V<sub>2</sub>PdAuS<sub>4</sub> (#164) by r²SCAN → density of states within about 0.4 eV of the Fermi level 0.406 states/eV per atom
Ta<sub>5</sub>Rh (#123) by r²SCAN → density of states within about 0.4 eV of the Fermi level 0.780 states/eV per atom